Calculated properties

| compound | symmetry | system | method | remark | result |
|---|---|---|---|---|---|
| gas-phase DEA reaction TiOCl2 + e⁻ → TiOCl⁻ + Cl | - | - | ωB97M-V//ωB97X-D3(BJ) | not checked against measurements | 0 K thermochemical limit for the reaction 2.98 eV |
| LaCuAl3 | I4mm | r²SCAN geometry | r2SCAN + Boltzmann transport with a constant mean free path | this method missed its lab check | weak-field ordinary Hall coefficient at 295 K with the magnetic field along the a axis 4.18 ×10⁻¹⁰ m³/C; ordinary weak-field Hall coefficient at 295 K with the field along the c axis (negative for electron-like carriers) 4.36 ×10⁻¹⁰ m³/C; orientationally averaged weak-field ordinary Hall coefficient at 295 K 4.24 ×10⁻¹⁰ m³/C |
| nitrogen vacancy near the interface between hexagonal BN and monolayer MoS2 | - | 1.8 Å into the h-BN from interface 1, total charge +1, reaction: the N vacancy + H2 → 2 H on its cations | HISS | one path at one site in one model; an end point may not be fully relaxed; may include a change elsewhere in the stack; not checked against measurements | forward barrier height 0.16 eV; reverse activation energy 2.26 eV; reaction energy -2.10 eV |
| adsorbate-free Cu(111) | - | reaction EtSH → SEt* + H* (dissociative adsorption), 0.88 nm² surface cell | r2SCAN+rVV10 | not checked against measurements | reactant adsorption energy (negative if bound) -0.92 eV; product energy referenced to the separated reactants -1.58 eV; energy change from the separated reactants to the product, at the best site located -1.72 eV |